tetragonal AlCuSe4Sn (I-4), point defect V_Cu by r2SCAN+rVV10 with HSE06 band edges => trap level E_t − E_v (0/1−) 0.07 eV, trap depth E_c − E_t (0/1−) 1.52 eV
monoclinic Ge2N6Sr5 (C2/c), vanadium-for-germanium substitution by hybrid DFT (HSE06) (remark: further charges may be stable) => trap level E_t − E_v (1+/0) 2.34 eV, trap depth E_c − E_t (1+/0) 0.17 eV